Crystal; System; Method; Remark; ⁶⁹Ga isotropic hyperfine coupling [MHz]; Dipolar hyperfine coupling T(⁶⁹Ga) (A∥ = A_iso + 2T) [MHz]
wurtzite gallium mononitride; hydrogen–phosphorus defect pair (Hᵢ–P_N), charge 0, spin 1/2, about Cs symmetry, nucleus: Ga with 4 N at 1.95 to 1.97 Å and 1 H at 2.22 Å, 2.22 Å from the atom with the most spin, mean of 2 alike; r2SCAN on HSE06 geometries; "this charge is never the stable one; the isotropic part lacks core polarization; in a test radical the isotropic part was over 25% off the all-electron value"; -44.0; 5.23